Compound; System; Functional; Remark; Maximum displacement of the membrane atoms [Å]; Total magnetic moment [μ_B]
one HF molecule on free-standing monolayer 1H-MoS2 with a hole of one ring (three Mo and three S columns); dissociated and chemisorbed; r2SCAN+rVV10; one such state, which may not be the lowest; 0.30; 0.00